{"compound": "tetragonal RhCu8(411) surface", "space_group": "I4/mmm, no. 139", "method": "r2SCAN meta-GGA", "γ_surf [J m-2]": 1.80}
{"compound": "rhombohedral ordered Sr0.5Ca0.5Te", "space_group": "R-3m, no. 166", "method": "r2SCAN meta-GGA", "formation enthalpy [eV atom⁻¹]": -1.98}
{"compound": "wurtzite gallium nitride", "space_group": "P6_3mc, no. 186", "method": "HSE06 hybrid DFT", "calculated E_g^dir [eV]": 3.20, "observed": "band gap 3.44 eV (wurtzite, 300 K)"}
{"compound": "cubic Mg4Rh7As6", "space_group": "Im-3m, no. 229", "method": "r2SCAN meta-GGA", "magnetic moment per atom [Bohr magnetons per atom]": 0.00}